Calculated properties

Q: What does LDA give for a (0001)-oriented surface of Pt₃Te₈ in R-3, No. 148 (3.6 Å thick layer)?
A: The theoretical VBM–CBM gap is 0.00 eV.

Task: estimate the r2SCAN result for Bᵢ⁰ in Hf₃Ti₂Pt₃ in P6₃/mcm, No. 193 (vs. pure elements, 32 atoms/cell).
Answer: formation enthalpy -0.56 eV

Q: What does PBEsol give for N_O in SrRu₂O₆ in P-31m, No. 162 (1 in every 18 substituted)?
A: The energy of substitution is 2.80 eV.

Q: What does PBEsol give for C15 YbCo₂?
A: The unit-cell edge length a is 7.005 Å.
When it is measured, a = 7.06 Å (C15 Cu2Mg type).